Calculated properties

r2SCAN+rVV10 gives a single layer of Ga2S3 adopting an α-In2Se3-type lattice (at -1% biaxial strain, uniform polarization reversal at fixed lattice, starting with the fourfold metal below and sixfold above, s is the path length over all atoms) (remark: not checked against measurements) a ΔV at s = 1.97 Å (vacuum above minus vacuum below) of 0.00 V.